DFT results

Crystal	Case	Functional	Remark	Electron capture barrier Eb (classical, CCD, initial charge state q = +1) [eV]	Marcus barrier for electron capture in charge state +1 [eV]
monoclinic Ga₂O₃	Ca dopant on a Ga site paired with H in an interstitial position, 6-fold O-coordinated Ga site, mean distance 2.00 Å, total magnetic moment 1 μB for q = +1 and 0 μB for q = 0	DD-r2SCAN	the carrier changes its orbital on the way; such barriers missed their lab check, and real ones can be far lower	1.32	1.62